Simulation summary

## HfZr4TiN6 (Cm), -3.6% biaxial strain in the (100) plane
DFT (PBE) results
electronic DOS in a window of about ±0.4 eV centered on the Fermi energy: 0.293 states/eV per atom
strain energy per atom: 45.48 meV atom⁻¹
⟨σ_∥⟩ (tension positive): -18.27 GPa

## Nb₂MoRu₉ (P4/mmm, No. 123), under 2 GPa
DFT (r2SCAN) results
electronic DOS in a window of about ±0.4 eV centered on the Fermi energy: 0.983 states/eV per atom